DFT results

At the LAK on r2SCAN geometries level, a Ga atom (neighbours O at 1.85, 1.86, 2.04 and 2.12 Å; H at 1.67 Å; nearest metal Ga at 3.10 Å; 1.67 Å from the defect) at an O vacancy holding two H (charge +2; as one H on metal and a hydroxyl; the missing O was bonded to 2 In and 2 Ga; nearest metals Ga at 2.0 Å, In at 2.3 Å, Ga at 2.3 Å, In at 3.0 Å and In at 3.3 Å) in amorphous In-Ga oxide (In:Ga = 1:1) (remark: such values missed their lab check; a learned potential made the glass; the sign means little, as η is near 1) shows a quadrupole coupling C_Q of ⁷¹Ga of 26.2 MHz and a field-gradient asymmetry η of 0.94. According to r2SCAN, a Ga atom (bonded to 4 O; 3.44 Å from the defect) at an O vacancy holding one H (charge -1; as H on metal; the missing O was bonded to 2 In and 1 Ga; nearest metals In at 1.6 Å, Ga at 1.8 Å, In at 2.5 Å, Ga at 3.1 Å and Ga at 3.3 Å) in amorphous indium gallium oxide with an atomic In:Ga ratio of 1:2 (remark: such values missed their lab check; a learned potential made the glass; metals trap two of the electrons, and in HSE06 such forms are almost never as stable as charge +1) has a quadrupole coupling C_Q of ⁷¹Ga of 17.1 MHz and a field-gradient asymmetry η of 0.53.